tetragonal strontium titanium trioxide in I4/mcm, No. 140, point defect Tc_Ti, charge -1, spin 1, about C2h symmetry, nucleus: Tc with 6 O at 1.98 to 2.02 Å, part of the defect and with the most spin / HSE06 (remark: transition-metal guests' couplings missed their lab check; some of the distortion may be the host's own; the orbital term is left out, and may be large) / smallest-magnitude principal component of the technetium-99 hyperfine interaction: -296 MHz / ⁹⁹Tc HFC tensor principal component (intermediate in magnitude): -427 MHz / ⁹⁹Tc hyperfine A-tensor eigenvalue with the largest absolute value: -427 MHz / core spin-polarization term in the contact hyperfine coupling of technetium-99: -84.0 MHz
diamond (carbon), point defect Tc_C, charge +1, spin 1, about Td symmetry, nucleus: Tc with 12 C at 1.84 to 2.58 Å, part of the defect and with the most spin / HSE06 (remark: transition-metal guests' couplings missed their lab check; the orbital term is left out, and may be large) / smallest-magnitude principal component of the technetium-99 hyperfine interaction: -193 MHz / ⁹⁹Tc HFC tensor principal component (intermediate in magnitude): -193 MHz / ⁹⁹Tc hyperfine A-tensor eigenvalue with the largest absolute value: -193 MHz / core spin-polarization term in the contact hyperfine coupling of technetium-99: -69.3 MHz